Computed values

optB88-vdW//rev-vdW-DF2 run on dissociation of adsorbed CH₃CHCH₂ into adsorbed CH₃CHCH and H on Ir(100) (remark: the same calculation in rev-vdW-DF2 missed its lab check) finished: forward activation barrier from the adsorbed reactant = 0.43 eV, transition-state level on the energy profile, with the gas-phase reactant as zero = -1.21 eV
r2SCAN+rVV10//rev-vdW-DF2 run on the reaction Zr(N(CH3)2)2(Cp)* → Zr(N(CH3)2)2* + (Cp)* on Al-terminated D023-ZrAl3(110) (remark: the same calculation in rev-vdW-DF2 missed its lab check; the saddle has no imaginary mode on a rigid slab) finished: forward activation barrier from the adsorbed reactant = 2.56 eV
optB88-vdW//rev-vdW-DF2 run on reaction MoO₂(acac)2* → MoO(acac)2* + O* on Mo(110) precovered with 24.0 B per nm², 1.75 nm² cell, acac: acetylacetonate (remark: the same calculation in rev-vdW-DF2 missed its lab check on clean surfaces' barriers; a ligand has nearly left the adsorbed molecule; the barrier may be too high, as the path starts above the reactants' lowest state; the search may have missed a lower arrangement of the layer) finished: forward activation barrier from the adsorbed reactant = 1.42 eV
RPBE//rev-vdW-DF2 run on the reaction CCCHCHCO* → CHCHCC* + CO* on Rh(100) finished: forward activation barrier from the adsorbed reactant = 0.33 eV
r2SCAN+rVV10//rev-vdW-DF2 run on bond-breaking step that turns adsorbed HfHNF into adsorbed HfHN plus fluorine adatom on Hf/N-terminated HfN(100) (remark: the same calculation in rev-vdW-DF2 missed its lab check) finished: forward activation barrier from the adsorbed reactant = 1.18 eV
r2SCAN+rVV10//rev-vdW-DF2 run on the reaction SiBrCH3* → SiCH3* + Br* on Si-terminated ZrSi2(021) (axes c < a < b) (remark: the same calculation in rev-vdW-DF2 missed its lab check) finished: forward activation barrier from the adsorbed reactant = 0.28 eV
RPBE//rev-vdW-DF2 run on reaction Ti(N(CH3)2)3(Cp)* → Ti(CH3NCH2)(N(CH3)2)2(Cp)* + H* on Si/Ti-terminated C54-TiSi2(131) (axes a < b < c) (remark: an adsorbate's ring lies on the surface, and has nearly left its metal; the barrier may be too low, as DFT didn't follow the whole path; the reactant is unbound in this method, so this means little) finished: forward activation barrier from the adsorbed reactant = 1.23 eV
r2SCAN+rVV10//rev-vdW-DF2 run on the reaction SiF2N(CH3)2* → N(CH3)2* + SiF2* on Ni/Si-terminated NiSi(010) (axes b < a < c) (remark: the same calculation in rev-vdW-DF2 missed its lab check) finished: forward activation barrier from the adsorbed reactant = 0.62 eV